DFT-r2SCAN run on InGaZnO₄ (amorphous, low density, 4.75 g/cm³), Zn atom (bonded to 4 O; 2.98 Å from the defect) at interstitial H (charge -1; as a hydroxyl; nearest metals Ga at 2.3 Å, In at 2.6 Å, Zn at 3.0 Å, Ga at 3.1 Å and In at 3.1 Å) (remark: such values missed their lab check; a learned potential made the glass; metals trap two of the electrons, and in HSE06 such forms are almost never as stable as charge +1) finished: quadrupole coupling C_Q of ⁶⁷Zn = -17.0 MHz, field-gradient asymmetry η = 0.29